DFT results

Crystal	Symmetry	Theory	Small-sphere absorption in water over the 400–700 nm range [μm²/μm³]	Small-sphere absorption in water over the 700–1350 nm range [μm²/μm³]
Hf₂AuZn	P4/mmm, tetragonal	r²SCAN	22	6.6
InHfTe2	P-3m1	r²SCAN+rVV10	17	6.8
InSn₂Bi	P4/mmm, tetragonal	r²SCAN+rVV10	6.3	1.5
Co₂Ir	Cmcm, orthorhombic	r²SCAN	9.1	3.0
Sc₃Zr₂N₄	R3̄m, rhombohedral	r²SCAN	38	5.9
Sr₃Ir₄Si₄	Immm, orthorhombic	r²SCAN	20	4.8
Cs₂LiTlBi₂	Ibam, orthorhombic	r²SCAN+rVV10	14	4.3
NiPt2Se4	Fd-3m	r²SCAN	20	3.6
SrMgGa	P4/nmm, tetragonal	r²SCAN	22	6.9
TiMnAs	P-62m	r²SCAN	16	4.8
Ti₄WPd₃	P4/mmm, tetragonal	r²SCAN	17	5.2
LaFeGeN	P4/nmm, tetragonal	r²SCAN	14	8.1
Ni₄Sb₃Se₅	R3, rhombohedral	r²SCAN	12	5.8
YbRhIn₄	Pmma, orthorhombic	r²SCAN	12	3.4
ScCoPdGa	F4̄3m, cubic	r²SCAN	19	5.1
RhBi₄	P4/nbm, tetragonal	r²SCAN+rVV10	11	4.0